Relaxed structures from a DFT study of cleavage through a sheet of Re on Co sites in the (111) plane of CoSi2 (Fm-3m); fluorite-type structure, 2.05 Re per nm² or 1 per 4 primitive cells of the plane, neutral cell, cut between atomic planes 1.53 Å apart, with Si outermost on both sides

They can include metastable forms, forms that only their symmetry keeps from distorting, and reference structures, such as a clean host or a free molecule. Many lattices were held, and may come from another functional. Learned potentials proposed many of the starting structures, and made any amorphous part.

A slab (15 Co, 1 Re and 32 Si atoms), relaxed in r2SCAN with the first 16 atoms held:
48
Lattice="7.5133 0 0 3.7567 6.5068 0 0 0 23.2" pbc="T T F"
Co 3.757 2.169 10.084
Co 7.513 2.169 10.084
Co 5.635 5.422 10.084
Co 9.392 5.422 10.084
Si 0 0 10.851
Si 3.757 0 10.851
Si 1.878 3.253 10.851
Si 5.635 3.253 10.851
Si 3.757 2.169 12.385
Si 7.513 2.169 12.385
Si 5.635 5.422 12.385
Si 9.392 5.422 12.385
Co 0 0 13.151
Co 3.757 0 13.151
Co 1.878 3.253 13.151
Co 5.635 3.253 13.151
Si 0 0 6.383
Si 5.636 3.253 6.382
Si 9.391 3.254 6.382
Si 7.512 6.505 6.382
Co 1.88 1.084 7.033
Co 5.635 1.085 7.033
Co 3.756 4.336 7.033
Co 7.513 4.337 7.026
Si 3.757 2.169 7.784
Si 7.515 2.169 7.791
Si 5.635 5.42 7.791
Si 9.39 5.423 7.791
Si 1.878 1.083 9.33
Si 5.636 1.084 9.33
Si 3.756 4.338 9.33
Si 7.513 4.337 9.321
Si 1.887 1.042 13.902
Si 5.667 1.113 13.902
Si 3.716 4.351 13.902
Si 7.513 4.337 13.96
Si 3.964 0.072 15.419
Si 1.838 3.037 15.419
Si 5.469 3.396 15.419
Si 0 0 15.46
Co 2.009 0.844 16.212
Co 5.777 1.317 16.212
Co 3.484 4.344 16.212
Re 7.513 4.337 16.45
Si 3.757 2.169 16.844
Si 7.787 1.983 17.035
Si 5.338 5.278 17.035
Si 9.415 5.751 17.035

A periodic cell of the crystal with a sheet of the guest (Co15ReSi32), relaxed in r2SCAN with its height free:
{"group": "R-3m", "cell": {"a": 7.513, "c": 37.231}, "sites": [["Co", "3b", 0, 0, 0.5], ["Co", "6c", 0, 0, 0.2495], ["Co", "9d", 0, 0.5, 0.5], ["Co", "9e", 0, 0.5, 0], ["Co", "18h", 0.0028, 0.5014, 0.249], ["Re", "3a", 0, 0, 0], ["Si", "6c", 0, 0, 0.0659], ["Si", "6c", 0, 0, 0.1875], ["Si", "6c", 0, 0, 0.3116], ["Si", "6c", 0, 0, 0.4385], ["Si", "18h", 0.0001, 0.5001, 0.8129], ["Si", "18h", 0.001, 0.5005, 0.4382], ["Si", "18h", 0.0021, 0.5011, 0.937], ["Si", "18h", 0.0169, 0.5085, 0.3103]]}

A periodic cell of the crystal with a sheet of the guest (Co15ReSi32), relaxed in r2SCAN with its height free:
{"group": "R32", "cell": {"a": 7.513, "c": 37.298}, "sites": [["Co", "3b", 0, 0, 0.5], ["Co", "6c", 0, 0, 0.2498], ["Co", "9d", 0, 0.5368, 0], ["Co", "9e", 0, 0.5029, 0.5], ["Co", "18f", 0.0033, 0.4919, 0.249], ["Re", "3a", 0, 0, 0], ["Si", "6c", 0, 0, 0.0662], ["Si", "6c", 0, 0, 0.1875], ["Si", "6c", 0, 0, 0.312], ["Si", "6c", 0, 0, 0.4387], ["Si", "18f", 0.0001, 0.4975, 0.813], ["Si", "18f", 0.0003, 0.5062, 0.5614], ["Si", "18f", 0.002, 0.5122, 0.9369], ["Si", "18f", 0.0191, 0.4796, 0.3102]]}
